Simulation summary

At the r2SCAN+rVV10 level, HfNZr2 in P6_3/mmc shows a magnetic moment per atom of 0.0 μ_B/atom.

At the RPBE level, the (100) surface of La4BiTe3 in I4/mmm shows a ΔE_OH* (RPBE) of -1.29 eV, a ΔE_OOH* (RPBE) of 2.27 eV and an E_ads(OH) − E_ads(OOH) (RPBE) of -3.555 eV.

According to DFT (r2SCAN), the (1 1 0) facet of orthorhombic perovskite bismuth indate in Pna2_1 has a VBM depth below vacuum of 5.7 eV.

According to r2SCAN+rVV10, CsNa5Te3 in Cmcm has a modulus of elasticity in shear of 11 GPa and a modulus of elasticity in tension of 27 GPa.

At the DFT (r2SCAN) level, AsHfV in I4/mmm shows a ΔH_f of -0.9 eV/atom.

At the DFT (r2SCAN) level, SrAuO2 in C2/m shows a ΔH_f of -1.7 eV/atom.

At the r2SCAN+rVV10 level, PbY2Te4 in Pnma shows a ρ of 6.20 g/cm^3 and an E_coh per atom of 4.40 eV/atom.

According to DFT (r2SCAN), ordered Sc0.25Al0.75N in Amm2 has a computed direct gap E_g^dir of 3.72 eV.

At the DFT (r2SCAN) level, a neutral O vacancy defect (VO) in Al2O7Si2 in C2/c (O-rich) shows a formation energy of 6.0 eV.

At the DFT (r2SCAN) level, Bi2O2Se in I4/mmm shows a ρ of 9.43 g/cm^3, a decomposition energy ΔE_d (compound minus competing phases) of -49 meV atom⁻¹ and an E_coh per atom of 3.60 eV/atom.

At the DFT (LDA) level, chromium gallium carbide MAX phase shows a modulus of elasticity in shear of 137 GPa and a modulus of elasticity in tension of 339 GPa.

According to DFT (r2SCAN), Cu2GeO3 in Cc has a ρ of 5.52 g/cm^3, a decomposition energy ΔE_d (compound minus competing phases) of 182 meV atom⁻¹ and an E_coh per atom of 4.35 eV/atom.

According to DFT (r2SCAN), Zr6ON5 in C2/m has a ΔH_f of -2.1 eV/atom.

According to DFT (r2SCAN), the (1 0 5) facet of Co2Ni3 in I4/mmm has a WF of 5.0 eV.

At the DFT (r2SCAN) level, the (1 1 1) facet of OTi3V in Pm-3m shows a surface energy γ of 2.1 J m-2.

At the DFT (r2SCAN) level, the (10-11) facet of B2GdIr3 in P6/mmm shows a WF of 4.0 eV.

According to r2SCAN+rVV10, Al3ReY2 in P6_3/mmc has a bulk modulus K of 109 GPa.

According to DFT (r2SCAN), CuSbSr in P6_3/mmc has a bulk modulus K of 53 GPa.

According to r2SCAN+rVV10, the (3 1 0) facet of perovskite-type BCeRh3 has a surface energy γ of 2.3 J m-2.

At the r2SCAN+U+rVV10 level, BrCl3Mo in P-1 shows a magnetic moment per atom of 0.0 μ_B/atom.

According to r2SCAN+U, CaLaMnSbO6 in Pc has a magnetic moment per atom of 0.0 μ_B/atom.

At the DFT (r2SCAN) level, B144Mg15N16Sn in R3m shows an atomic volume of 8 Å3/atom.

At the r2SCAN+rVV10 level, Cu11Y3 in Immm shows a ρ of 7.51 g/cm^3, a decomposition energy ΔE_d (compound minus competing phases) of 30 meV atom⁻¹, an E_coh per atom of 4.35 eV/atom and a D(E_F) of 0.49 per eV per atom.

At the DFT (r2SCAN) level, a N interstitial (N_i) in Al6Cr in Cmcm shows a binding energy of a single interstitial N atom of 1.30 eV, a lattice volume expansion due to a single nitrogen interstitial of 10.4 Å3 and a change in total cell magnetisation on addition of one nitrogen atom of 0.02 Bohr magnetons.